Computed values

formula, symmetry, case, theory, remark, result
monoclinic HfO2, P21/c, "Nb on Hf's site next to S on O's site, charge 0, spin 1/2, on the O site with 3 Hf at a mean 2.08 Å, about C1 symmetry, nucleus: O with 2 Hf at 2.07 to 2.08 Å and 1 Nb at 2.09 Å, 2.09 Å from the atom with the most spin", DD-PBE0 on HSE06 geometries, -, isotropic hyperfine interaction with the oxygen-17 nucleus 2.40 MHz; anisotropic ¹⁷O hyperfine coupling constant b (A∥ = a + 2b) -4.21 MHz; N↑ − N↓ in the atom's Voronoi cell 0.038 electrons
monoclinic ZrO2, P21/c, "F on O's site next to Ge on Zr's site, charge 0, spin 1/2, on the O site with 3 Zr at a mean 2.09 Å, about C1 symmetry, nucleus: O with 3 Zr at 2.11 to 2.19 Å, 2.43 Å from the atom with the most spin", DD-PBE0 on HSE06 geometries, this charge is never the stable one, isotropic hyperfine interaction with the oxygen-17 nucleus -32.1 MHz; anisotropic ¹⁷O hyperfine coupling constant b (A∥ = a + 2b) -7.69 MHz; nuclear quadrupole coupling constant of ¹⁷O -0.37 MHz; N↑ − N↓ in the atom's Voronoi cell 0.057 electrons
α-alumina, "R-3c, no. 167", "Niᵢ, charge +2, spin 1, about S6 symmetry, nucleus: O with 4 Al at 1.90 to 2.08 Å and 1 Ni at 1.97 Å, 1.97 Å from the atom with the most spin, mean of 6 alike", PBEsol on HSE06 geometries, -, isotropic hyperfine interaction with the oxygen-17 nucleus -20.3 MHz; anisotropic ¹⁷O hyperfine coupling constant b (A∥ = a + 2b) -8.28 MHz; nuclear quadrupole coupling constant of ¹⁷O 2.18 MHz; N↑ − N↓ in the atom's Voronoi cell 0.084 electrons